{"formula": "t-Hf0.5Zr0.5O2 (112) slab in vacuum (P42/nmc, 8 cation layers)", "case": "indexed using lattice parameters 3.6, 3.6 and 5.2 Å, alternating planes of hafnium and zirconium, uptake of 1 NH3 per 37 Å² cell on each face", "xc": "LDA on r²SCAN+rVV10 geometries", "remark": "not checked against measurements; it may have no barrier to the lower form; only metastable", "surface energy (mean of both faces, relative to the crystal and free NH3 at 0 K) [J/m2]": 1.07, "energy relative to the bulk monoclinic (P21/c) phase and free NH3 at 0 K [meV per cation]": 390.4}
{"formula": "antipolar o-ZrO2 (100) film (Pbca, freestanding, 2 cation layers thick)", "case": "pristine surface, indexed using lattice parameters 10.1, 5.3 and 5.1 Å", "xc": "one-shot HSE06 on r²SCAN+rVV10 orbitals and geometries", "remark": "not checked against measurements; it may have no barrier to the lower form; only metastable", "surface energy (mean of both faces) [J/m2]": 1.59, "energy relative to the bulk monoclinic (P21/c) phase [meV per cation]": 1380.0}
{"formula": "hexagonal Co (cobalt)", "sg": "P6_3/mmc", "case": "(30-34) face, vicinal, unreconstructed, terrace plane: (10-11), terrace termination: short d_12, edge termination: 2nd lowest PBEsol energy, min. CN: 7 (Co)", "xc": "GGA-PBEsol", "remark": "not checked against measurements", "surface energy [J/m2]": 2.95, "lab value": "Co (Fm-3m): mean surface energy 1.95 J/m² (solid-vapour, near melting point)"}
{"formula": "a free-standing (111) film of 5 cation layers cut from cubic (fluorite, Fm-3m) CeO2", "case": "with 1 × (O replaced by 2 Cl) on each face per 51 Å² cell", "xc": "r²SCAN+rVV10", "remark": "not checked against measurements", "surface energy (mean of both faces, relative to the crystal and free HCl and H2O at 0 K) [J/m2]": 0.46, "energy relative to the bulk cubic (fluorite, Fm-3m) phase and free HCl and H2O at 0 K [meV per cation]": 147.6, "energy change from the bare film (per O replaced by 2 Cl, taking up HCl and giving off H2O, negative if favorable) [eV]": -1.883, "magnitude of the difference between its faces' vacuum levels [eV]": 0.00, "change in ionisation energy from the bare film (from the bulk band edge, mean of both faces) [eV]": 1.42}
{"formula": "freestanding (111)-oriented nonpolar Pbcn HfO2 thin film with a thickness of 5 cation layers", "case": "hkl in the 4.9 × 5.7 × 5.2 Å cell setting, 1 HF/48 Å² adsorbed on each face", "xc": "PBEsol on r²SCAN+rVV10 geometries", "remark": "not checked against measurements; it may have no barrier to the lower form; only metastable", "surface energy (mean of both faces, relative to the crystal and free HF at 0 K) [J/m2]": 0.56, "energy relative to the bulk monoclinic (P21/c) phase and free HF at 0 K [meV per cation]": 302.0}
{"formula": "isolated GaN(0001) slab of 10 cation planes built from the P6_3mc wurtzite phase", "case": "2×2 periodicity, ion pairs adsorbed at 3 per 35 Å², OH⁻ on the positive side and H⁺ on the negative side", "xc": "LDA on r²SCAN+rVV10 geometries", "remark": "not checked against measurements", "surface energy (mean of both faces, relative to the crystal and free H2O at 0 K) [J/m2]": 0.16, "energy relative to the bulk wurtzite (P63mc) phase and free H2O at 0 K [meV per cation]": 17.8}
{"formula": "cubic Rh (rhodium)", "sg": "Fm-3m", "case": "(11 9 -1) face, off-cut from (110), not reconstructed", "xc": "RPBE on rescaled PBEsol geometries", "remark": "not checked against measurements", "surface energy [J/m2]": 2.20}